Computed values

Task: estimate the ωB97X-D3(BJ) result for the gas-phase ligand exchange RhCl3 + Si(CH3)3(N(CH3)2) → Rh(N(CH3)2)Cl2 + SiCl(CH3)3 (remark: a ground state's spin is unsure).
Answer: activation entropy ΔS‡ at 298 K and 1 bar for the singlet pathway from isolated reactants -232.7 J/(mol K) and ZPVE term in the enthalpy barrier for the singlet channel with respect to infinitely separated reactants 10.6 kJ mol⁻¹

Q: What does r²SCAN+rVV10 give for the etch step (*O)SiF3 + H(g) → *O• + SiHF3(g) (H• breaking the last Si-O back bond, from the Si side; once the site has reacted with 1 HF) on F/SiO$_2$(0001) (α-quartz, F coverage 9.7 nm⁻²) (1.44 nm² supercell) (remark: this method missed its lab check on barriers; a lower path may exist; semilocal DFT tends to lower or remove radicals' barriers)?
A: The activation energy from the adsorbed state is 2.08 eV, the E$_{TS}$ (relative to separated reactants) is 2.04 eV, the reverse activation energy relative to the adsorbed products is 0.44 eV and the overall barrier height (greatest energy of any state above any preceding one, desorption steps included) is 2.13 eV.

Task: estimate the binary-encounter-Bethe (BEB) theory on G0W0 levels//ωB97X-D3(BJ) result for gaseous VH2 (name: vanadium dihydride) (remark: not checked against measurements).
Answer: k$_{ion}$ (Maxwellian electrons, k$_{BT}$ = 2 eV) 4.1e-16 m³/s, k$_{ion}$ (Maxwellian electrons, k$_{BT}$ = 3 eV) 2.6e-15 m³/s, k$_{ion}$ (Maxwellian electrons, k$_{BT}$ = 5 eV) 1.3e-14 m³/s and k$_{ion}$ (Maxwellian electrons, k$_{BT}$ = 10 eV) 5.4e-14 m³/s

Task: estimate the rev-vdW-DF2 result for CH$_3$CH$_2$I* → CH$_2$CH$_2$I* + H* on Ru(0001) already carrying 2.0 × 10¹⁴ CH$_2$CHCHCH$_2$/cm² (1.02 nm² surface supercell) (remark: this method missed its lab check on clean surfaces' barriers; the saddle is mainly another motion than the bond's breaking; further bonds break past the saddle; the top lies below the separated reactants or products).
Answer: E$_a$ from the adsorbed reactant 0.16 eV

Q: What does HSE06 on r²SCAN geometries give for the recoil ejection of HCl from the surface of m-HfO$_2$($\bar{1}$11) + 10.7 HCl nm⁻² (added to the bare surface) (0 K, 1.31 nm² cell, kick of HCl as one unit along the outward surface normal, not covalently bound, Cl 2.95 Å beneath the topmost atom) (remark: not checked against measurements)?
A: The unrelaxed removal energy of neutral HCl (all atoms fixed) is 0.28 eV.

Q: What does DFT-r2SCAN give for an O atom (bonded to 4 In; 3.21 Å from the defect) at an O vacancy (charge 0; the missing O was bonded to 4 In; nearest metals In at 1.9 Å, In at 2.3 Å, In at 2.6 Å, In at 2.6 Å and In at 2.8 Å) in amorphous indium gallium zinc oxide with an atomic ratio of In:Ga:Zn = 3:1:1 (remark: such values missed their lab check; a learned potential made the glass; it may ionize in a larger cell)?
A: The C_Q (e²qQ/h) of ¹⁷O is 3.14 MHz and the EFG tensor asymmetry is 0.56.

Task: estimate the DFT-r2SCAN result for a Ga atom (bonded to 4 O and 1 H; to 4 O without the defect; 1.97 Å from the defect) at interstitial H (charge -1; as H on metal; nearest metals In at 1.8 Å, Ga at 2.0 Å, Zn at 2.0 Å, Ga at 2.8 Å and Ga at 3.1 Å) in amorphous indium gallium zinc oxide with an atomic ratio of In:Ga:Zn = 3:2:1 (remark: such values missed their lab check; a learned potential made the glass; usually not the lowest form at this charge).
Answer: nuclear quadrupole coupling constant C_Q of ⁷¹Ga 14.6 MHz and EFG tensor asymmetry 0.32

Experiment gives InP (F-43m) a defect level above the valence band of 0.06 eV (for Cu, acceptor).
Q: What does DD-r²SCAN give for Cu$_{In}$ in InP (spin magnetic moments of 2 and 1 μB in charge states 0 and -1, respectively)?
A: The (0/-) level relative to the valence band maximum is 0.33 eV and the (0/-) level's depth below the conduction band minimum is 1.15 eV.

Task: estimate the LAK on r²SCAN geometries result for an O atom (bonded to 4 In at 2.12 to 2.22 Å) in amorphous In-Zn mixed oxide with a molar In-to-Zn ratio of 2:1 (quenched sample no. 7, free of defects) (remark: such values missed their lab check; a learned potential made the glass).
Answer: C_Q (e²qQ/h) of ¹⁷O 2.98 MHz

Q: What does rev-vdW-DF2 give for F absorbed interstitially just under the (100) surface of Rh (F: 1.7 at./nm², strongest-binding site 2.15–4.3 Å deep)?
A: The maximum host-atom displacement Δr$_{max}$ is 0.50 Å and the host strain energy E$_{strain}$ is 2.86 eV.

Task: estimate the DFT-r2SCAN result for (001) cleavage through a layer of substitutional Hf on Mo sites in MoSi$_2$ (space group I4/mmm, #139) (C11b, Hf areal density 2.44 atoms/nm², i.e. 1 per 4 primitive cells of the cleavage plane, no net charge, cleavage between layers separated by 1.33 Å, symmetric Si termination) (remark: not checked against measurements).
Answer: change in relaxed work of separation per Hf atom (bulk-to-surface segregation energy, negative if embrittling) -1.52 eV, relative change in relaxed work of separation with respect to the pure crystal -12.0 % and relaxed work of separation W$_{sep}$ (both surfaces combined) 4.33 J m⁻²

Task: estimate the DFT-r2SCAN result for interstitial He in Ta2N (space group P-31m) (most stable site, He next to 3 Ta and 3 N) (remark: rough, from a coarse k-mesh).
Answer: relaxation volume 4.2 Å3